Computed values

PET-OMAD-S+D3(BJ) (machine-learned potential) gives H<sub>3</sub>Se<sub>2</sub> (P1) a frequency of the lowest Γ-point optical mode (negative values denote imaginary frequencies) of 59.13 1/cm.

SevenNet-0+D3(BJ) (machine-learned potential) gives C<sub>6</sub>H<sub>6</sub>N<sub>2</sub>O<sub>4</sub>S (Cc) a heat of formation of -0.33 eV per atom.

DFT-PBEsol predicts that Sr<sub>2</sub>Mn<sub>2</sub>OSe<sub>2</sub>F<sub>2</sub> (I4/mmm) ((101)-layered antiferromagnetic order) has a maximum spin magnetic moment on a single atom of 3.970 μ_B and an energy relative to the FM-initialized state of -257.1 meV per Mn atom.

hybrid DFT (HSE06) predicts that K<sub>2</sub>NbBr<sub>2</sub>I<sub>4</sub> (I4/mmm) (remark: doubtful: a missing or small moment may come from starting with too little spin, or none) has a computed electronic band gap of 0.00 eV.

DFT (r2SCAN) gives Cs<sub>2</sub>H<sub>2</sub>SSe (P-1) (P-1 ordered phase, 0% dissimilar pairs) (remark: doubtful: a label or description may not fit the structure that was computed) a mean atomic volume of 32.4 Å³/atom.

DFT (r2SCAN) predicts that Sr3PtAl2InSn2 (Amm2) has a lattice parameter a of 4.646 angstrom, a b lattice parameter of 13.06 angstrom, a c-axis length of 7.734 angstrom, a density of 6.114 g/cm³ and an average nearest-neighbour interatomic distance of 2.968 angstrom.

EAM (force field) predicts that Co<sub>3</sub>Ni<sub>2</sub> (P4/mmm) has a c<sub>44</sub> of 109.5 GPa, a polycrystalline Poisson's ratio ν (Hill average) of 0.325, an isotropic aggregate V<sub>P</sub> of 5.570 km s⁻¹, a transverse elastic wave velocity in the polycrystal of 2.837 km s⁻¹ and an elastic Debye temperature θ<sub>D</sub> of 424.9 K.

PET-OMat-S (machine-learned potential) predicts that EuAu (Cmcm) has a heat of formation of -0.85 eV per atom.

SG4 predicts that GeSi5 (C222) (-1.5% biaxial strain in the (001) plane) has a mean atomic volume of 19.9 Å³/atom.

SOGGA predicts that FrMnSb (P4/nmm) has a direction-averaged hole mass m<sub>h</sub> (harmonic mean) of 0.750 m0, a maximum spin magnetic moment on a single atom of 3.746 μ_B, a spin-orbit-induced magnetic anisotropy energy (positive for an easy axis) of 0.221 meV/atom, a magnetocrystalline anisotropy constant K (K > 0 for an easy axis) of 1.094 MJ/m³ and a M<sub>orb</sub> for the most magnetic atomic species of 0.045 μ_B.

r2SCAN+D3(BJ) gives VW<sub>3</sub>Se<sub>7</sub>Te (P3m1) a mean atomic volume of 21.0 Å³/atom.

rev-vdW-DF2 gives V<sub>5</sub>Ru<sub>3</sub> (P4/mmm) (biaxially strained by +2.25% in the (001) plane, cell otherwise fixed) a DOS near E<sub>F</sub> (about ±0.2 eV) of 1.177 states/eV per atom.